[transition-state theory on optB88-vdW//r2SCAN+rVV10 (no better than guessing on published processes)] clean Cu(111) vs. amorphous HfO2 with 6.7 OH/nm², initial uptake of (cyclopentadienyl)tris(dimethylamido)hafnium after the inhibitor diethyl sulfide (100 Pa; a full layer wherever it stays), P_prec = 10 Pa (remark: r2SCAN+rVV10 missed its lab check on sticking probabilities; first steps on ideal surfaces, not a film's selectivity; one patch of a glass that a learned potential made; this approach missed its lab check on selectivity; uptake on Cu(111) is rough): log10(R_Cu(111)/R_HfO2) for uptake at 150 °C = -0.1, log10(R_Cu(111)/R_HfO2) for uptake at 250 °C = -0.8, log10(R_Cu(111)/R_HfO2) for uptake at 350 °C = -1.6